Formula & Functional & Shortest distance across [Å] & Interface dipole [eV] \\
\hline
ScSb (100)/NaCl (100) & r²SCAN+rVV10 & 2.80 & 0.93 \\